Computed values

formula & space group & case & functional & surface energy [J/m2] \\
\hline
GdB6 & Pm-3m & (111) surface, ending in 3 B over Gd & r2SCAN meta-GGA & 1.5 \\
rhombohedral MgZr$_2$ intermetallic & R$\bar{3}$m & (10$\bar{1}$1) face, Zr-terminated, with Mg beneath & r2SCAN meta-GGA & 1.4 \\
monoclinic CaGa$_4$ intermetallic & C2/m & (110) face, terminated by a half-occupied layer of Ca, with Ga beneath & r2SCAN meta-GGA & 0.7 \\
EuCuOSe & P4/nmm & (001) surface, ending in half a plane of Cu over Se & r2SCAN meta-GGA & 0.8 \\
Ho2AlSi2 & Immm & (011) surface, ending in HoSi over Al & r2SCAN meta-GGA & 1.3 \\
cubic Cs$_2$I$_6$Po & Fm$\bar{3}$m & (110) face, terminated by a half-occupied layer of I, with Cs$_2$PoI$_2$ beneath & r2SCAN+rVV10 & 0.2 \\
orthorhombic AsCdPSn & I2$_1$2$_1$2$_1$ & (001) face, terminated by a half-occupied layer of As, with Sn beneath & r2SCAN+rVV10 & 0.8 \\
monoclinic strontium metaniobate & C2/m & (20$\bar{1}$) face, O-terminated, with Nb beneath & r2SCAN meta-GGA & 0.9 \\
triclinic O$_{12}$PRbS$_2$Sb$_2$ & P$\bar{1}$ & (001) face, terminated by a half-occupied layer of O, with S, 2 O, a half-occupied layer of O and Rb beneath & r2SCAN meta-GGA & 0.3 \\
monoclinic Sn$_3$Se$_4$ (tin selenide) & C2/m & (20$\bar{1}$) face, Se-terminated, with Sn beneath & r2SCAN+rVV10 & 0.2 \\
alpha-cristobalite germanium oxide & - & (101) face, O-terminated, with O and Ge beneath & r2SCAN meta-GGA & 1.0 \\
delafossite CuO$_2$Y & R$\bar{3}$m & (01$\bar{1}$2) face, O-terminated, with YCu beneath & r2SCAN meta-GGA & 0.8 \\
orthorhombic YAlS$_3$ (yttrium aluminum sulfide) & Pnma & (121) face, terminated by 3 S, with S beneath & r2SCAN meta-GGA & 0.6 \\
tetragonal CuOSeY & P4/nmm & (101) face, Se-terminated, with CuO beneath & r2SCAN meta-GGA & 0.9 \\
LiSrSb & Pnma & (101) surface, ending in Sb over 2 Sr & r2SCAN+rVV10 & 0.8 \\
orthorhombic Ca$_2$LaRh intermetallic & Cmcm & (001) face, Ca-terminated, with LaRh beneath & r2SCAN meta-GGA & 0.6 \\
dolomite-type C$_2$CaCoO$_6$ & - & (01$\bar{1}$2) face, terminated by a half-occupied layer of O, with C, O, a half-occupied layer of O and CaCo beneath & r2SCAN+U & 0.7 \\
C49 zirconium disilicide & - & (001) face, terminated by a half-occupied layer of ZrSi$_2$, with ZrSi$_2$ beneath & r2SCAN meta-GGA & 1.6 \\
monoclinic Ag$_3$MgF$_6$ (silver magnesium fluoride) & P2$_1$/c & (010) face, terminated by a half-occupied layer of F, with a half-occupied layer of F, Ag, F, AgMg, F, Ag, 2 F, 2 F and Ag beneath & r2SCAN meta-GGA & 0.5 \\
monoclinic Zr$_4$CuSi$_4$ (zirconium copper silicide) & C2/m & (112) face, Si-terminated, with ZrSi beneath & r2SCAN meta-GGA & 1.8 \\
tetragonal YPt$_2$Ge$_2$ (yttrium platinum germanide) & P4/nmm & (112) face, PtGe-terminated, with Y$_2$Pt$_2$Ge$_2$ beneath & r2SCAN meta-GGA & 1.0 \\
rutile tin(IV) oxide & P4$_2$/mnm & (110) face, O-terminated, with Sn$_2$O$_2$ beneath & r2SCAN meta-GGA & 1.4 \\
orthorhombic strontium lutetium oxide & Pnma & (100) face, terminated by a half-occupied layer of Sr, with O beneath & r2SCAN meta-GGA & 1.2 \\
monoclinic As$_2$O$_{12}$S$_3$ & P2$_1$/c & (10$\bar{2}$) face, O-terminated, with a half-occupied layer of O and O beneath & r2SCAN+rVV10 & 0.4 \\